DFT results

crystal & symmetry & system & functional & remark & quadrupole coupling eQVzz/h of ¹⁷O [MHz] & net spin on the atom (in its Voronoi cell) [electrons] \\
\hline
α-quartz SiO2 & P3221 & Al on Si's site next to Al on Si's site, charge -1, spin 1/2, about C1 symmetry, nucleus: O with 1 Si at 1.58 Å and 1 Al at 1.70 Å, 2.73 Å from the atom with the most spin & r2SCAN on HSE06 geometries & - & -3.15 & 0.069 \\
m-hafnium dioxide & - & Ni substitutional on Hf, charge 0, spin 1, about C1 symmetry, nucleus: O with 1 Ni at 1.86 Å and 2 Hf at 2.05 to 2.12 Å, 1.86 Å from the atom with the most spin & r2SCAN on HSE06 geometries & the ground state is unsure & -5.77 & -0.018 \\